Simulation summary

| Compound | Space group | Case | Functional | Remark | Result |
|---|---|---|---|---|---|
| Y₂CuAl₃ | No. 8 | (010)-oriented surface, 8.9 Å thick | DFT-HSE06 | doubtful | DOS near EF (about ±0.2 eV) 0.437 states/eV per atom |
| SrPdZnGa₂ | No. 119 | (100)-oriented surface, 4.4 Å thick | DFT-HSE06 | - | DOS near EF (about ±0.2 eV) 0.475 states/eV per atom |
| RbInPo | Cmcm | (110) surface, 8.9 Å film | HSE03 | - | calculated minimum direct band gap 0.579 eV |
| HfZr₂Ag | No. 123 | (110)-oriented surface, 6.7 Å thick | DFT-HSE06 | - | DOS near EF (about ±0.2 eV) 0.989 states/eV per atom |
| Li₂HOCl | No. 99 | - | SevenNet-l3i5+D3(BJ) (machine-learned potential) | - | lowest optical-branch frequency at the BZ center (negative for an imaginary mode) 178.5 1/cm |
| γ-copper molybdate | No. 2 | N replacing O (N_O) (site 6 of 12), 1/24 substitution | DFT-HSE06 | doubtful: it includes the strain energy of another functional's geometry | energy of substitution 5.0 eV |
| Rb₂RhF₆ | No. 164 | (11-20)-oriented surface, 11.8 Å thick | r²SCAN+D3(BJ) | - | ionization potential (IP) 6.2 eV |
| Sr₂CdSb₂ | No. 36 | (100)-oriented surface, 7.1 Å thick | DFT-PBEsol | - | ionization potential (IP) 3.9 eV |
| Sn2ZnO3 | Pmmn | neutral O vacancy (next to 3 Sn and 1 Zn), 24-atom cell | r²SCAN+rVV10 | - | mean radial displacement of the defect's first coordination shell (positive outward) 0.146 Å; max. displacement of host atoms 0.602 Å |
| Sc₂PBi | No. 194 | (11-20)-oriented surface, 5.7 Å thick | DFT-HSE06 | - | calculated bandgap energy 0.3 eV |
| ZnIn₅Te₈ | No. 5 | neutral F interstitial (Fᵢ), supercell size: 28 atoms, reference: pure elements | DFT-HSE06 | doubtful: it includes the strain energy of another functional's geometry | formation enthalpy -3.9 eV |
| B2 CaHg | - | (110)-oriented surface, 15.8 Å thick | DFT-r2SCAN | - | electron work function 3.2 eV |
| Ag₂HgGeS₃Se | No. 8 | - | DFT-HSE06 | - | calculated largest energy gap near the Fermi level 1.063 eV; calculated HOMO-LUMO gap 1.063 eV |
| K₂NaZnF₆ | No. 87 | Al replacing Zn (Al_Zn), 1/4 substitution | PET-OMat-S (machine-learned potential) | - | energy of substitution -7.7 eV |
| face-centered cubic iridium | - | substitutional Cr atom (Cr_Ir), 1/27 substitution | DFT-PBEsol | - | DOS near EF (about ±0.4 eV) 0.849 states/eV per atom |
| Ti5Ru8Al3 | P2/m | neutral Ru-on-Al antisite (site 1 of 2), 32-atom cell, from the pure elements | DFT-r2SCAN | - | formation enthalpy 2.5 eV |
| Sc₈As₃SeS₄ | No. 166 | Sn replacing As (Sn_As), 1/6 substitution | DFT-PBEsol | - | energy of substitution 2.2 eV |
| Ca₃Cu₄Si₂ | No. 12 | (010)-oriented surface, 6.0 Å thick | SG4 | doubtful: it includes the strain energy of another functional's geometry | surface energy σ 1.2 J m-2 |
| Ti₂TaNbN₄ | No. 139 | (100)-oriented surface, 4.3 Å thick | DFT-PBEsol | - | calculated bandgap energy 0.0 eV |
| Pt₄Ni₃Al₂ | No. 12 | Co replacing Pt (Co_Pt) (next to 4 Al, 4 Ni and 4 Pt), 1/16 substitution | SevenNet-0 (machine-learned potential) | - | energy of substitution 0.7 eV |
| Sc₃MnC₃ | No. 63 | (001)-oriented surface, 9.3 Å thick | DFT-r2SCAN | - | surface energy σ 1.5 J m-2 |
| CaCuSn | No. 129 | - | DFT-r2SCAN | - | volume 23 Å^3/atom |
| Sr₂Sn₂Se₃S | No. 8 | - | MN15 | doubtful: it includes the strain energy of another functional's geometry | formation energy referenced to the Cm phases of SrSnS₂ and SrSnSe₂ -6.087 meV atom⁻¹ |
| Ruddlesden–Popper Sr3Ti2O7 | I4/mmm | Rb substituting for Sr (12-fold site), 1 in 6 | DFT-r2SCAN | - | a 3.934 Å; unit-cell parameter c 20.41 Å; average nearest-neighbor distance at the 12-coordinate dopant site 2.822 Å; relative change in volume per atom 1.459 % |